{"formula": "I41/amd Mo2N(101) on R-3m YOF(0001)", "xc": "r²SCAN+rVV10 with HSE06 band edges", "remark": "this method failed a lab check: a barrier's change between two metals on one substrate", "Schottky barrier Φ_n [eV]": 1.91, "Schottky barrier Φ_p [eV]": 4.75}